{"formula": "cubic SnRh2Sc (331) surface", "sg": "Fm-3m, no. 225", "xc": "DFT-r2SCAN", "surface energy γ [J m⁻²]": 1.45}
{"formula": "rhombohedral PdK2Br3F3", "sg": "R3m, no. 160", "xc": "DFT-r2SCAN", "ion-clamped dielectric constant (r²SCAN)": 3.23}
{"formula": "monoclinic CrSc2MnN4", "sg": "C2, no. 5", "xc": "HSE06+D3", "largest local moment [μB]": 3.41, "magnetization [T]": 0.00}
{"formula": "RbLa2Pt3As3", "sg": "P-6m2", "xc": "DFT-r2SCAN", "E_form [eV atom⁻¹]": -1.16}
{"formula": "rhombohedral AlNaS2", "sg": "R-3m, no. 166", "xc": "DFT-r2SCAN", "calculated smallest direct band-gap energy Eg,dir [eV]": 3.66}
{"formula": "Li7LaGe2", "sg": "R-3m", "case": "no spin", "xc": "r2SCAN+rVV10", "calculated VBM–CBM gap [eV]": 0.00}
{"formula": "tetragonal LiCsTe", "sg": "P4/nmm, no. 129", "xc": "DFT-HSE06", "calculated smallest direct band-gap energy Eg,dir [eV]": 3.14}
{"formula": "Mn2TcO4", "sg": "Imm2", "xc": "r2SCAN+U", "mean atomic volume [Å^3/atom]": 11.6}